At the r2SCAN with HSE06 band edges level, a Si_i center in ordered Mg0.25Zn0.75Se (#215) (ordered alloy) (remark: a lower state may be missing) shows a zero-phonon line (ZPL) for hole capture at q = +1 of 1.37 eV, a d_FC (hole capture, initial charge state +1) of 0.95 eV, a ⟨ħω⟩ (h⁺ capture, initial q = +1) of 16 meV, a lower bound on the electron–phonon coupling strength (Huang–Rhys S) for hole capture at defect charge +1 of 58.0 and a classical NMP hole-capture barrier (initial charge state +1) of 0.05 eV.